NiTi7Si8 (Pm) ((001) biaxial strain, ε = -1.2%) was studied in DFT (PBEsol), where its density of states within about 0.4 eV of the Fermi level equals 0.557 states/eV per atom, its energy relative to the unstrained cell equals 3.549 meV/atom and its mean in-plane stress, positive in tension equals -3.417 GPa.
Within GW (G0W0@PBE), SnGeO2 (Cmc2_1) is found to have a calculated smallest direct gap of 2.677 eV.